Computed values

clean AlN(10-10), reaction Zn(C2H5)2(g) → ZnC2H5* + C2H5* (dissociative adsorption; ZnC2H5 goes to the N atom and C2H5 to the Al atom) at two bonded surface atoms (bare Al and bare N), 1.23 nm² cell by r2SCAN+rVV10 => length of the new Zn-N bond in the product 1.86 Å, length of the new C-Al bond in the product 2.00 Å